Computed values

fcc chromium(II) hydride by DFT (PBE) (remark: not the ground state; doubtful: it includes the strain energy of another functional's geometry) → ΔE$_{f}$ 0.06 eV atom⁻¹
SnSi$_{4}$CGe$_{4}$ (space group R3m) by PET-OMat-S (machine-learned potential) → ΔE$_{f}$ 0.30 eV atom⁻¹
Ge$_{2}$BiSb$_{3}$Se$_{8}$ (space group Pm) by DFT-LDA (remark: doubtful: it includes the strain energy of another functional's geometry) → ΔE$_{f}$ -0.07 eV atom⁻¹
calcium subnitride (space group R$\bar{3}$m) by DFT (PBEsol) → ΔE$_{f}$ -0.86 eV atom⁻¹